According to rev-vdW-DF2, monoclinic Sn3GeO4 in C2/m has a V/N of 17.2 Å³ per atom.

According to PBE, trigonal AlInGa2O6 in P-3m1 has an effective mass of electrons of 0.23 mₑ.

According to HSE06@PBE, a freestanding sheet of W2MoS3Se3 (remark: doubtful) has a VBM depth below vacuum of 5.51 eV.

At the PET-OMat-S (machine-learned potential) level, monoclinic HfGe2SiO8 in C2 shows an incompressibility of 10 GPa.

At the PET-OMat-S (machine-learned potential) level, hexagonal TiMn6Al3As3 in P-6m2 shows a softest optical mode frequency at q = 0 (negative if unstable) of 102.6 cm-1.

At the r2SCAN level, trigonal Cd3Zn5S8 in P3m1 (under uniaxial strain of +2% in the [1-100] direction) shows a unit-cell edge length a of 3.970 angstrom, a lattice parameter c of 25.96 angstrom, a calculated density of 4.377 g/cm^3, an avg. NN distance rNN of 2.388 angstrom, a distance from zinc to the closest atom in its first coordination shell of 2.325 angstrom and a maximum first-shell Zn–neighbour separation r_max of 2.403 angstrom.

At the PBEsol level, Ba3Al2Si2 in Immm (+1% biaxial strain in the (001) plane, other dimensions held) shows an electronic density of states near the Fermi level (within about 0.2 eV) of 0.506 states/eV per atom, a strain energy per atom of 1.545 meV/atom and an avg. in-plane stress (+ = tension) of 0.877 GPa.

At the PBE level, Pb4CdSe3Te2 in Cm (remark: doubtful) shows an effective mass of electrons of 0.18 mₑ.